Calculated properties

[DFT-PBEsol] Pd5CuIn2 (Pbam), neutral Pd vacancy (site 3 of 3), 32-atom cell: DOS near E_F (about ±0.4 eV) = 0.408 states/eV per atom
[SCAN] cubic TiV3N4 (Pm-3m, no. 221): DOS near E_F (about ±0.4 eV) = 0.738 states/eV per atom